| crystal | case | theory | remark | max. O displacement from ideal site [Å] |
|---|---|---|---|---|
| perovskite (BaTiO3)_8 containing 3 substitutional Hf at Ti positions | one SQS supercell relaxed to zero stress, Cm symmetry | r2SCAN+rVV10 | not checked against measurements | 0.09 |